Computed values

Ni6CuGe (P-6m2) / LDA / magnetic moment 0.14 μB/atom